First-principles data

r²SCAN run on VRuAs (F-43m) finished: bulk modulus B0 = 198 GPa
r²SCAN+rVV10 run on C₇H₁₆NPSi (P2₁/m) finished: per-atom electron population of the occupied C(2p) states = 3.2, occupied C 2p band center relative to the valence band maximum = -4.83 eV, per-atom electron population of the occupied P(3p) states = 3.2, occupied P 3p band center relative to the valence band maximum = -1.73 eV
r²SCAN run on SrAg₂Zn₂ (P4/nmm) finished: interband part of Im ε(ω) at a photon energy of 0.5 eV = 64, interband part of Im ε(ω) at a photon energy of 0.75 eV = 44, interband part of Im ε(ω) at a photon energy of 1 eV = 32, interband part of Im ε(ω) at a photon energy of 1.25 eV = 30, interband part of Im ε(ω) at a photon energy of 1.5 eV = 21, interband part of Im ε(ω) at a photon energy of 2 eV = 11
r²SCAN run on EuCu (Pm3̄m) finished: distance between the nearest europium and copper atoms = 3.12 Å
r²SCAN+rVV10 run on LiBaSbS₃ (Pbam) finished: per-atom electron population of the occupied Ba(5p) states = 6.0, occupied Ba 5p band center relative to the valence band maximum = -11.96 eV, per-atom electron population of the occupied Sb(5s) states = 1.7, occupied Sb 5s band center relative to the valence band maximum = -8.17 eV, per-atom electron population of the occupied Sb(5p) states = 2.6, per-atom electron population of the occupied S(3p) states = 5.0
r²SCAN run on CdZn₃Se₄ (P4̄3m) finished: average Cd Bader charge = 0.80 e, average Zn Bader charge = 0.84 e, average Se Bader charge = -0.83 e
r²SCAN+rVV10 run on CsHg₂S₂Br (Pmmn) finished: mean atomic volume = 30.7 Å3/atom
r²SCAN run on Pd₃AuB (C2/m) finished: spectral width of the indefinite-permittivity range = 0.00 eV, average interband ε₂ between 800 and 2500 nm = 31